bare Co(0001), surface Co atom (bonded to 9 Co, and to Mg of the adsorbate; 0.1 Å below the adsorbate-free surface's top heavy atom; one of 3 alike) beside intact adsorbed MgCp2, coverage 1.19 per nm² by RPBE ΔSCF on r2SCAN+rVV10 geometries (remark: its lab check passed, but had no case like this; partly dissociated, with a bond stretched by over 18%; at best metastable, as a reacted form is lower; about the mean of a spin-split line) -> Co 2p3/2 BE shift from the substrate signal -0.12 eV